At the r2SCAN meta-GGA level, cobalt aluminum silicide (Co6AlSi) in P4/mmm, tetragonal shows a cobalt 3d density of states at the Fermi energy per eV per cobalt atom of 0.42, an aluminum 3p density of states at the Fermi energy per eV per aluminum atom of 0.21 and a silicon 3p density of states at the Fermi energy per eV per silicon atom of 0.22. According to r2SCAN meta-GGA, zirconium cobalt ruthenium boride (Zr2CoRu5B2) in P4/mbm, tetragonal has a magnetization M of 0.31 μ_B/atom. At the r2SCAN meta-GGA level, cobalt gallium germanide (Co2GaGe2) in P-3m1, trigonal shows an interband part of Im ε(ω) at a photon energy of 0.5 eV of 28, an interband part of Im ε(ω) at a photon energy of 0.75 eV of 21, an interband part of Im ε(ω) at a photon energy of 1 eV of 16, an interband part of Im ε(ω) at a photon energy of 1.25 eV of 25, an interband part of Im ε(ω) at a photon energy of 1.5 eV of 23 and an interband part of Im ε(ω) at a photon energy of 2 eV of 18. At the r2SCAN meta-GGA level, SrMg2Ag in Cmcm shows a number of electrons in occupied 4d states per Ag atom of 9.9 and a centre of gravity of the occupied Ag 4d states with respect to the Fermi energy of -5.25 eV. According to r2SCAN meta-GGA, Li3DyEr2S6 in C2/m has an electron density-of-states effective mass of 1.2 m_0, an effective density of states for electrons at T = 300 K of 3.2e+19 cm^-3, an energy of the next conduction band above the lowest one of 0.64 eV, a mh* of 0.95 m_0, a m*_DOS,h of 2.8 m_0 and an effective density of states for holes at T = 300 K of 1.2e+20 cm^-3. At the r2SCAN meta-GGA level, NpP2ClO8 in C2/m shows a magnetization M of 0.00 μ_B/atom. According to r2SCAN meta-GGA, iron nickel antimonide (FeNi12Sb3) in P4/mmm, tetragonal has a number of electrons in occupied 5p states per Sb atom of 3.6 and a centre of gravity of the occupied Sb 5p states with respect to the Fermi energy of -5.52 eV. According to r²SCAN+rVV10, potassium barium telluride (K8BaTe6) in I-42m, tetragonal has a Ba NQCC (absolute value) of 53.0 MHz and a max. NQR freq. (Ba) of 26.5 MHz.